First-principles data

- VSnO2 in No. 166: r2SCAN lowest Γ-point phonon frequency excluding acoustic modes (imaginary reported as negative) 61.91 1/cm
- TiSn3SSe7 in No. 156: rVV10 lowest Γ-point phonon frequency excluding acoustic modes (imaginary reported as negative) 10.77 1/cm